MgLi (P-6m2) / AM05 / DOS within ~0.2 eV of E$_F$ 0.482 states/eV per atom / direction-averaged Drude plasma frequency 6.927 eV / in-plane Drude plasma frequency 7.331 eV / c-axis Drude plasma frequency 6.040 eV / ρ$_{0λ}$ averaged over transport directions 9.474 10⁻¹⁶ Ω m² / ρ$_{0λ}$ within the basal plane 8.432 10⁻¹⁶ Ω m²
Pt$_3$Ir$_5$ (P4/mmm), pressure: 5 GPa / r2SCAN / lattice parameter along the a axis 2.728 Å / c-axis length 15.49 Å / ρ 22.27 g/cm³ / ⟨d$_{NN}$⟩ 2.689 Å / smallest first-neighbour distance of iridium 2.650 Å / maximum distance from Ir to its first-shell neighbors 2.779 Å
In$_2$CuAgS$_2$Te$_2$ (C2) / HSE06 / calculated band gap 0.96 eV
BiMgKCl$_6$ (P312) / PBEsol / average electron effective mass 1.20 m_0
YScIn2N4 (P4mm), -2% biaxial strain in the (001) plane / HSE06 / calculated band gap 1.64 eV
Sn$_2$Mg$_2$Sr (I4/mmm), +2.4% uniaxial deformation along [110], cell otherwise fixed / PBEsol (remark: without LO-TO splitting) / highest Γ-point phonon frequency 240 1/cm
SnSTe (F-43m) / r2SCAN / lowest zone-center optical phonon frequency (negative if imaginary) 41.64 1/cm
PbMg2CdTeSSe2 (P1) / r2SCAN / orientationally averaged effective hole mass (harmonic average) 0.640 m_0 / highest zone-center phonon frequency of the computed cell 322.1 1/cm / alloy formation enthalpy from the Cm parent compounds PbCd$_3$TeSSe$_2$ and PbMg$_3$TeSSe$_2$ 0.873 meV atom⁻¹